FeS₄Ta in Cmmm, +0.5% biaxial strain parallel to (001) by GGA-PBE => atomic volume 18.4 Å^3/atom